Simulation summary

Q: What does r²SCAN give for antimony arsenide (SbAs) [P2_13, no. 198]?
A: The bulk modulus is 26 GPa.